Simulation summary

FeCoNi3 [R3m] by r2SCAN meta-GGA -> V/N 10.8 Å3/atom
Rb2LiRhBr6 [P-3m1] by HSE06 hybrid DFT -> V/N 31.4 Å3/atom